{"compound": "TiTa5C3", "space_group": "R3, #146", "system": "Mo incorporated on the Ta sublattice (Mo_Ta) (site 2 of 3), on 1 of 20 sublattice sites", "method": "r2SCAN", "unit-cell edge length a [Å]": 5.360, "unit-cell parameter c [Å]": 14.77, "average nearest-neighbor distance at the 3-coordinate dopant site [Å]": 2.149, "change in cell volume per atom [%]": -0.473}
{"compound": "AlB6N7", "space_group": "C2, #5", "system": "Si incorporated on the B sublattice (Si_B) (site 3 of 3), on 1 of 24 sublattice sites", "method": "r2SCAN", "unit-cell edge length a [Å]": 8.324, "b lattice parameter [Å]": 3.766, "unit-cell parameter c [Å]": 5.946, "average nearest-neighbor distance at the 4-coordinate dopant site [Å]": 1.717, "change in cell volume per atom [%]": 1.862}
{"compound": "Sc5Ga2Si", "space_group": "Fmmm, #69", "system": "Nb incorporated on the Sc sublattice (Nb_Sc) (11-fold site), on 1 of 20 sublattice sites", "method": "r2SCAN", "unit-cell edge length a [Å]": 10.14, "b lattice parameter [Å]": 10.10, "unit-cell parameter c [Å]": 12.50, "average nearest-neighbor distance at the 11-coordinate dopant site [Å]": 3.037, "change in cell volume per atom [%]": -1.307}
{"compound": "Ru2AgCu3", "space_group": "Amm2, #38", "method": "r2SCAN", "unit-cell edge length a [Å]": 4.453, "b lattice parameter [Å]": 2.514, "unit-cell parameter c [Å]": 14.35, "D_calc [g/cm^3]": 10.35, "average nearest-neighbor distance ⟨d_NN⟩ [Å]": 2.514, "minimum interatomic distance [Å]": 2.514}
{"compound": "Ag2ZnSiS4", "space_group": "Pc, #7", "system": "Te incorporated on the S sublattice (Te_S) (site 4 of 4), on 1 of 16 sublattice sites", "method": "HSE06", "unit-cell edge length a [Å]": 6.471, "b lattice parameter [Å]": 6.679, "unit-cell parameter c [Å]": 10.27, "average nearest-neighbor distance at the 4-coordinate dopant site [Å]": 2.656, "change in cell volume per atom [%]": 2.427}
{"compound": "RbC2O2", "space_group": "P-1, #2", "system": "N incorporated on the C sublattice (N_C), on 1 of 12 sublattice sites", "method": "r2SCAN", "unit-cell edge length a [Å]": 4.528, "b lattice parameter [Å]": 6.396, "unit-cell parameter c [Å]": 6.215, "⟨d_NN⟩ at the dopant site [Å]": 1.323, "change in cell volume per atom [%]": -0.005}
{"compound": "Co21Ga2B6", "space_group": "Fm-3m, #225", "method": "r2SCAN", "unit-cell edge length a [Å]": 10.39}
{"compound": "V5Al", "space_group": "C2/m", "system": "Mo substituting for V (site 1 of 3), 1 in 20", "method": "r2SCAN", "unit-cell edge length a [Å]": 4.308, "b lattice parameter [Å]": 12.41, "unit-cell parameter c [Å]": 3.069, "average nearest-neighbor distance at the 8-coordinate dopant site [Å]": 2.605, "change in cell volume per atom [%]": 0.731}
{"compound": "ZrTi6N7", "space_group": "I4/mmm", "system": "Cl substituting for N (site 1 of 4), 14.3% Cl", "method": "r2SCAN", "unit-cell edge length a [Å]": 3.034, "unit-cell parameter c [Å]": 34.14, "average nearest-neighbor distance at the 6-coordinate dopant site [Å]": 2.736, "change in cell volume per atom [%]": 13.03}
{"compound": "Hg4SSe3", "space_group": "Pmn21", "system": "Te substituting for Se (site 2 of 2), 1 in 12", "method": "r2SCAN", "unit-cell edge length a [Å]": 8.659, "b lattice parameter [Å]": 7.532, "unit-cell parameter c [Å]": 7.115, "average nearest-neighbor distance at the 4-coordinate dopant site [Å]": 2.810, "change in cell volume per atom [%]": 1.149}
{"compound": "NbIrCu4", "space_group": "F-43m", "system": "Zn substituting for Cu, 1 in 16", "method": "r2SCAN", "unit-cell edge length a [Å]": 6.729, "average nearest-neighbor distance at the 6-coordinate dopant site [Å]": 2.384, "change in cell volume per atom [%]": 0.527}
{"compound": "Cu3Al", "space_group": "P63/mmc", "method": "r2SCAN", "unit-cell edge length a [Å]": 5.161, "unit-cell parameter c [Å]": 4.183, "D_calc [g/cm^3]": 7.489, "average nearest-neighbor distance ⟨d_NN⟩ [Å]": 2.565, "mean interatomic distance between aluminum and its 12 nearest neighbouring atoms [Å]": 2.577}
{"compound": "Cd2ZnTe3", "space_group": "Cc, #9", "system": "I incorporated on the Te sublattice (I_Te) (site 2 of 3), on 1 of 18 sublattice sites", "method": "r2SCAN", "unit-cell edge length a [Å]": 7.914, "b lattice parameter [Å]": 13.67, "unit-cell parameter c [Å]": 7.835, "average nearest-neighbor distance at the 4-coordinate dopant site [Å]": 3.034, "change in cell volume per atom [%]": 1.564}
{"compound": "NaGaBr4", "space_group": "Pnma, #62", "system": "Te incorporated on the Br sublattice (Te_Br) (site 1 of 3), on 1 of 16 sublattice sites", "method": "HSE06", "unit-cell edge length a [Å]": 14.15, "b lattice parameter [Å]": 7.637, "unit-cell parameter c [Å]": 7.844, "⟨d_NN⟩ at the dopant site [Å]": 2.551, "change in cell volume per atom [%]": 0.866}
{"compound": "D019 WIr3", "system": "Ag incorporated on the Ir sublattice (Ag_Ir), on 1 of 18 sublattice sites", "method": "r2SCAN", "unit-cell edge length a [Å]": 5.519, "unit-cell parameter c [Å]": 4.413, "average nearest-neighbor distance at the 12-coordinate dopant site [Å]": 2.770, "change in cell volume per atom [%]": 0.698}
{"compound": "Ta3WS6Te2", "space_group": "P1, #1", "method": "rVV10", "unit-cell edge length a [Å]": 3.365, "b lattice parameter [Å]": 5.899, "unit-cell parameter c [Å]": 13.59}